Computed values

HISS predicts that the (110) surface of Ta5Ru3 (space group P4/mmm) (6.7 Å thick layer) has an E_vac − E_F of 4.66 eV.

DFT-HSE06 gives the (100) surface of SrAg4 (space group I4/mmm) (8.6 Å thick layer) an E_vac − E_F of 3.24 eV.

BEEF-vdW predicts that the (11-20) surface of BaAuO2 (space group R-3m) (6.3 Å film) has an E_vac − E_F of 4.64 eV.

DFT-HSE06 gives the (11-20) surface of Au3Sb2 (space group P-3m1) (9.9 Å thick layer) an E_vac − E_F of 4.54 eV.

DFT-r2SCAN gives the (100) surface of orthorhombic GdNiO3 (8.2 Å thick layer) an E_vac − E_F of 5.81 eV.

DFT-PBEsol predicts that the (110) surface of MnPtCuAl (space group F-43m) (10.6 Å thick layer) has an E_vac − E_F of 4.69 eV.

r2SCAN+SOC gives the (10-10) surface of BaPdAg2In4 (space group R-3m) (6.7 Å thick layer) an E_vac − E_F of 3.71 eV.

DFT (LDA) predicts that the (110) surface of Sc5CoAg4 (space group P4/mmm) (4.6 Å thick layer) has an E_vac − E_F of 3.14 eV.

DFT-HSE06 gives a slab cut parallel to the (10-10) plane of Ni2Zn2Ge (~14 Å thick, indexed on the ordered crystal's axes) an E_vac − E_F of 4.35 eV.

DFT-HSE06 predicts that the (100) surface of Nb4Pt (space group Fmmm) (6.9 Å film) has an E_vac − E_F of 3.67 eV.

DFT-HSE06 gives a two-dimensional structure of NbCrS5 (space group P21/m) (N = 2 layers) (remark: doubtful: the differences between the cells may be largely numerical noise or rounding) an E_vac − E_F of 5.39 eV.

optB88-vdW gives the (11-20) surface of La2PdCuGe2 (space group P-6m2) (6.4 Å thick layer) an E_vac − E_F of 3.43 eV.

DFT-PBEsol predicts that the (100) surface of PdZrSb2 (space group P4/nmm) (4.2 Å thick layer) has an E_vac − E_F of 4.12 eV.

r2SCAN+SOC predicts that a two-dimensional structure of In3Se4 (remark: doubtful) has an E_vac − E_F of 5.11 eV.

mTASK gives the (11-20) surface of LuBiO2 (space group R-3m) (5.1 Å thick layer) an E_vac − E_F of 2.37 eV.

DFT-PBEsol predicts that the (10-10) surface of Ca2Au6Sb (space group P-3m1) (16.5 Å film) has an E_vac − E_F of 3.91 eV.

DFT (LDA) predicts that the (100) surface of CaRhIrSn2 (space group P4/nmm) (6.6 Å thick layer) has an E_vac − E_F of 4.23 eV.

DFT-r2SCAN gives the (010) surface of RuIrCo4 (space group Amm2) (5.2 Å thick layer) an E_vac − E_F of 4.59 eV.

HISS gives the (10-11) surface of HfTi6Sn4 (space group R-3m) (14.3 Å film) an E_vac − E_F of 3.79 eV.

DFT-PBEsol gives the (100) surface of Ag3Cu (space group P4/nmm) (5.7 Å film) an E_vac − E_F of 4.38 eV.

DFT-r2SCAN gives the (001) surface of Pd4Au2Cu5 (space group C2/m) (11.6 Å film) an E_vac − E_F of 4.68 eV.

DFT-HSE06 predicts that a slab cut parallel to the (110) plane of Sc5GeS4 (roughly 12 Å in thickness, corresponding to a {210} face of the cubic parent) has an E_vac − E_F of 2.45 eV.

DFT-r2SCAN predicts that the (110) surface of Fe4PdNi5 (space group Pmmm) (4.1 Å thick layer) has an E_vac − E_F of 4.85 eV.

DFT-PBEsol predicts that the (11-20) surface of V4GaGeC2 (space group P-6m2) (7.3 Å film) has an E_vac − E_F of 3.98 eV.